Simulation summary

| formula | symmetry | system | functional | result |
|---|---|---|---|---|
| WMo₅ | P2/m, no. 10 | (100) surface, film 8.1 angstroms in thickness | LDA | work function Φ 3.87 eV |
| WTe₂ | - | two-dimensional crystal | GGA-PBEsol | ionization energy 4.87 eV |